First-principles data

| compound | symmetry | system | method | remark | result |
|---|---|---|---|---|---|
| La2Zn7Ga | P-4m2 | neutral La-site vacancy, 30-atom host supercell | r2SCAN+SOC | - | density of electronic states g(E) within roughly 0.4 eV on either side of the Fermi level 0.496 states/eV per atom |
| Be4SO3 | Imma | - | r²SCAN | doubtful: the cell and its end members may not have kept one structure | energy relative to the composition-weighted average of BeO and BeS in their P42/mnm forms 223.8 meV atom⁻¹ |
| TiAu4Zn3 | P4/mmm | - | GGA-PBEsol | - | density of electronic states g(E) within roughly 0.4 eV on either side of the Fermi level 0.485 states/eV per atom |
| Fe2Pd4Ni5 | C2/m | - | PBEsol+DMFT | - | largest long-lived d-shell local moment in the paramagnetic state 2.741 μB; max. instantaneous d moment 2.905 μB |
| TlGaF6 | R-3 | Hg substituting for Tl, sublattice concentration 1/4 | GGA-PBEsol | - | substitution energy 3.23 eV |
| MgSnO2 | Pmm2 | - | r²SCAN | doubtful: it includes the strain energy of another functional's geometry | E_form -1.99 eV/atom |
| Hf3ZrC2N2 | R3m | (11-20) surface, 8.1 Å film | HISS | - | density of electronic states g(E) within roughly 0.2 eV on either side of the Fermi level 0.247 states/eV per atom |
| K4AuCl3 | Pm-3m | Se substituting for Cl, sublattice concentration 1/12 | r²SCAN | - | net μ_spin per cell 1 μB; largest on-site spin moment 0.753 μB |
| CuHg2InS4 | Pmn21 | Ni substituting for Cu, sublattice concentration 1/4 | HSE | doubtful: it includes the strain energy of another functional's geometry | substitution energy 0.02 eV |
| In2S3 | Pbam | P substituting for S (site 2 of 3), sublattice concentration 1/24 | r2SCAN+D3(BJ)-ATM | - | net μ_spin per cell 1 μB; largest on-site spin moment 0.456 μB |
| HfZrMoRh | P4mm | neutral Mo-site vacancy, relative to the pure elements, supercell of 32 atoms | GGA-PBEsol | - | energy of formation 1.94 eV |
| (110)-oriented MnCo3Ga4 surface | P4/mmm | 5.9-Å-thick slab | HSE | - | density of electronic states g(E) within roughly 0.2 eV on either side of the Fermi level 0.171 states/eV per atom; largest on-site spin moment 4.125 μB |
| SrSbS2I | P21/m | - | GGA-PBEsol | - | calculated bandgap energy 1.70 eV |
| Zr6PdSn2 | P31m | - | LAK | - | density of electronic states g(E) within roughly 0.4 eV on either side of the Fermi level 0.832 states/eV per atom |
| (010)-oriented Sr2CaIr surface | Pnma | 4.8-Å-thick slab | r²SCAN | - | calculated bandgap energy 0.00 eV |
| Ca2Pd | P31m | Ni substituting for Pd (site 2 of 2), sublattice concentration 1/9 | r2SCAN+rVV10 | - | density of electronic states g(E) within roughly 0.4 eV on either side of the Fermi level 0.464 states/eV per atom |
| Sc2NiIn | P4/mmm | - | SOGGA11 | - | density of electronic states g(E) within roughly 0.4 eV on either side of the Fermi level 0.672 states/eV per atom |
| Ag3Cu2 | P4/nmm | - | MACE-MPA-0 (machine-learned potential) | - | E_form 0.03 eV/atom |
| (101)-oriented CuAlSe2 surface | P42/m | 16.7-Å-thick slab | PET-MAD-S 1.6 (machine-learned potential) | - | specific surface energy 0.37 J/m^2 |
| ScAuZnIn | F-43m | - | HISS+SOC | - | calculated bandgap energy 0.00 eV |
| Mo2CoNiGe2 | Pmc21 | - | r²SCAN | - | density of electronic states g(E) within roughly 0.4 eV on either side of the Fermi level 0.747 states/eV per atom; energy relative to the composition-weighted average of MoCoGe and MoNiGe in their Pnma forms 10.28 meV atom⁻¹ |
| Mg3Y4Ru2 | P2/m | - | SG4 | - | density of electronic states g(E) within roughly 0.2 eV on either side of the Fermi level 0.793 states/eV per atom |
| Th2Pd2In | P4/mbm | (100) surface, 11.7 Å film | r²SCAN | - | specific surface energy 1.56 J/m^2 |
| Pt4NiCuAl9 | Cm | neutral Al-site vacancy (site 8 of 9), relative to the pure elements, supercell of 45 atoms | PET-OMat-S (machine-learned potential) | - | energy of formation 2.02 eV |
| C16N8H48Br3Cl | P1 | - | GGA-PBEsol | doubtful | harmonic mean of the directional hole effective masses 3.051 m0 |
| NbVGe2Sb2 | P4mm | Ti substituting for Nb, sublattice concentration 1/4 | r²SCAN | - | lattice constant a 3.679 Å; unit cell dimension c 8.059 Å; mean dopant–neighbour distance over the 9 closest atoms 2.814 Å; ΔV_atom/V_atom -0.223 % |
| In3GaBi4 | P-43m | Al substituting for Ga, sublattice concentration 1/4 | r²SCAN | - | lattice constant a 6.471 Å; mean dopant–neighbour distance over the 10 closest atoms 3.198 Å; ΔV_atom/V_atom 0.629 % |
| BaPdGa | P213 | - | SevenNet-0 (machine-learned potential) | - | isotropic shear modulus μ (Hill approximation) 6.35 GPa; E_VRH 18.18 GPa; single-crystal elastic constant C11 48.80 GPa; single-crystal elastic constant C12 42.55 GPa; single-crystal elastic constant C44 10.16 GPa; VRH Poisson's ratio 0.432 |
| (110)-oriented PtNi5 surface | P4/mmm | 7.3-Å-thick slab | r2SCAN+rVV10 | - | density of electronic states g(E) within roughly 0.2 eV on either side of the Fermi level 1.214 states/eV per atom; spin polarization near E_F -71.88 %; largest on-site spin moment 0.948 μB |
| (100)-oriented Co2Pt surface | C2/m | 15.4-Å-thick slab | r²SCAN | - | density of electronic states g(E) within roughly 0.2 eV on either side of the Fermi level 0.837 states/eV per atom; spin polarization near E_F -70.70 %; largest on-site spin moment 2.181 μB |
| SrScAgSeTe2 | Cmcm | neutral O in an interstitial position, 36-atom host supercell | HSE | - | calculated largest energy gap near the Fermi level 1.617 eV; calculated ε(lowest unoccupied) − ε(highest occupied) 1.617 eV |
| BaSr3Se3Te | Pmmm | - | HSE | doubtful: it includes the strain energy of another functional's geometry | energy relative to the composition-weighted average of Ba4Se3Te and Sr4Se3Te in their Pmmm forms 5.127 meV atom⁻¹ |